{"formula": "PdPb2", "sg": "I4/mcm", "xc": "PBE", "average DOS within approximately ±0.2 eV of the Fermi level [states/eV per atom]": 0.489}
{"formula": "AlB₅P₆", "sg": "No. 38", "xc": "PBE+D3(BJ)", "E_f [eV atom⁻¹]": 0.2}